First-principles data

[BEEF-vdW] IrNi3Au6Al2 (space group P3m1): calculated band gap = 0.00 eV
[SG4] YTiAu6 (space group P1), P1 order with 67% unlike pairs: density of states within about 0.4 eV of the Fermi level = 0.520 states/eV per atom
[r2SCAN+SOC] Zr2CoNi3Ge3 (space group Amm2), +1% biaxial strain in the (001) plane: volume = 14.3 Å³ per atom
[DFT (r2SCAN)] BiIrF6 (space group R-3): hole mass (harmonic mean over directions) = 2.644 m_e
[DFT (r2SCAN)] Mo6Co7 (space group R-3m), +1.6% uniaxial strain along [0001]: net magnetic moment = 0.91 μB per atom
[PET-OMat-S (machine-learned potential)] Mn2Co4AlGe (space group R-3m) (remark: without LO-TO splitting): highest zone-center phonon frequency = 342 cm⁻¹
[DFT (PBEsol)] NaBaSnNbO6 (space group F-43m): lowest optical phonon at the zone centre (negative if imaginary) = -52.89 cm⁻¹, mean electronic relative permittivity = 4.753, long-wavelength refractive index (mean over directions) = 2.180, birefringence (extraordinary less ordinary index) = 0.000
[rVV10] C4H3OsO4P (space group Cc): formation energy = -0.56 eV per atom
[vdW-DF-C09] WNb3S7Te (space group Pm): density of states within about 0.4 eV of the Fermi level = 0.607 states/eV per atom
[PET-OMat-S (machine-learned potential)] Fe2NiZnP (space group P4/mmm) (remark: not the ground state): volume = 14.3 Å³ per atom
[LAK] RbFeF6 (space group R-3m), on the lattice of RbRuF6: net magnetic moment = 0.38 μB per atom
[DFT (r2SCAN)] CaCuAuSn2 (space group Cm): density = 7.807 g/cm³, mean distance to the nearest neighbour = 2.747 Å